Sr-substituted Pbca Hf0.5Zr0.5O2 (antipolar orthorhombic), Sr/(all cations) = 3.12%, compensating O vacancy site fraction = 1.56%, epitaxially strained to the (111) plane of the polar phase at +2% biaxial strain, in its own lowest-energy orientation, single Zr16Hf15SrO63 SQS by r2SCAN (remark: not checked against measurements) -> computed E_gap (counting any defect levels) 4.30 eV
HfO2 + 12.5 at.% Ti (cation basis), orthorhombic Pbca, antipolar, epitaxially strained to the (111) plane of the polar phase at 0% biaxial strain, in its own lowest-energy orientation, single Hf28Ti4O64 SQS by PBEsol (remark: not checked against measurements) -> computed E_gap (counting any defect levels) 2.93 eV
Li-Zr codoped zincblende GaN with 8.33% and 16.7% of the cations replaced, respectively, fully relaxed, single Ga36Zr8Li4N48 SQS by LDA (remark: the same calculation in HSE06 missed its lab check) -> computed E_gap (counting any defect levels) 0.81 eV
polar o-ZrO2 with 12.5% of the cations replaced by Al and 3.12% of the O sites left vacant as compensation, (111) film, 0% biaxial strain, one Zr28Al4O62 SQS by HSE06 on r2SCAN+rVV10 geometries (remark: not checked against measurements; the polar phase is strongly distorted) -> computed E_gap (counting any defect levels) 5.35 eV